When Pt₄NiCu₅ in P4/mmm is calculated with LDA, the calculated band gap is 0.00 eV.
We ran r²SCAN+D3(BJ) on C13H6Cl2N3O2 in P21/c (-4.5% biaxial strain in the (001) plane) and found that its calculated band gap is 0.88 eV.